DFT results

crystal, symmetry, system, functional, result
C2InNb4P, P-6m2, "Cl substituting for P, 1 in 4", SOGGA, substitutional energy 1.44 eV
Cu2HgS3SeSi, Cm, "(010) surface, 15.5 Å film", HSE12s+SOC, electron affinity (EA) 4.52 eV
ScBiSe, P4/nmm, "(110) surface, 8.1 Å film", DFT-LDA, vacuum work function 3.98 eV
Al6Fe, Cmcm, "As substituting for Al (site 3 of 3), 1 in 24", GGA-PBEsol, density of electronic states g(E) within roughly 0.4 eV on either side of the Fermi level 0.392 states/eV per atom